Computed values

Task: estimate the r2SCAN+D3(BJ) result for Vac(Se)⁰ (next to 2 Mo and 1 Nb) in orthorhombic Nb₂WMoSe₈ [Pmm2] (supercell size: 24 atoms, reference: pure elements).
Answer: formation enthalpy 3.08 eV

Task: estimate the HSEsol result for rhombohedral Zn₂Sc₃GaO₈ [R-3m].
Answer: calculated electronic band gap 4.47 eV

Q: What does PET-OMat-S (machine-learned potential) give for the (110) surface of Ba2CaOsO6 [Fm-3m] (6.0 Å film)?
A: The surface energy σ is 0.88 J/m².

Q: What does DFT (PBE) give for cubic NiCr₂Se₄ [Fd-3m] (remark: doubtful)?
A: The unit-cell edge length a is 10.30 Å, the theoretical density is 5.817 g/cm3, the average distance from each atom to its closest neighbor is 2.384 Å and the average distance from Ni to its 4 nearest neighbors is 2.331 Å.

Q: What does HSE06 hybrid DFT give for orthorhombic WMo₃O₁₂ [Amm2]?
A: The calculated min. direct gap is 1.932 eV.

Q: What does WC give for Mn(Cu) (next to 4 Cu and 8 Ni) in tetragonal Cu₃Ni₅ [I4/mmm] (with 16.7% manganese)?
A: The total magnetic moment per cell is 7.751 Bohr magnetons and the largest on-site spin moment is 3.227 Bohr magnetons.

Task: estimate the DFT-LDA result for Vac(Ge)⁰ in rhombohedral LaCo₂Ge [R-3m] (supercell size: 32 atoms, reference: pure elements).
Answer: formation enthalpy 3.30 eV

Task: estimate the DFT-LDA result for a (100) slab of monoclinic TiVGe₂Si₂ [C2] (slab thickness = 8.3 Å).
Answer: work function 4.51 eV

Q: What does DFT (PBE) give for hexagonal NbReSi [P-62m]?
A: The D(E) averaged from about 0.2 eV below to about 0.2 eV above EF is 0.696 states/eV per atom.

Task: estimate the r2SCAN meta-GGA result for InGaAl2O6 [R3].
Answer: CBM effective mass 0.33 mₑ

Task: estimate the DFT (PBE) result for a (010) slab of monoclinic Ga₂AsP [Cm] (slab thickness = 5.9 Å).
Answer: calculated electronic band gap 0.95 eV
In the lab, bulk GaP0.5As0.5 (alloy, F-43m) shows a band gap of 2.05 eV.

Q: What does r2SCAN+D3(BJ) give for Sb(Te) (site 2 of 2) in trigonal SnSTe [P3m1] (1 out of 8)?
A: The unit-cell edge length a is 3.890 Å, the c is 12.65 Å, the average nearest-neighbor distance at the 3-coordinate dopant site is 2.837 Å and the per-atom volume change ΔV/V0 is 1.118 %.